PW91 predicts that ordered Hf<sub>0.5</sub>Zr<sub>0.5</sub>Cl<sub>4</sub> (space group P2) (remark: doubtful: it includes the strain energy of another functional's geometry) has a formation energy of -1.89 eV atom⁻¹. PET-MAD-S 1.6+D3(BJ) (machine-learned potential) predicts that a 2D form of Hf<sub>2</sub>TiS<sub>6</sub> (space group C2/m) (layer count 1) has a formation energy of -1.70 eV atom⁻¹. PBE predicts that AgCuCl<sub>2</sub> (space group P3m1) has a formation energy of -0.43 eV atom⁻¹. PET-OMAD-S (machine-learned potential) predicts that Sn<sub>3</sub>CSi<sub>12</sub> (space group I-4m2) has a formation energy of 0.23 eV atom⁻¹.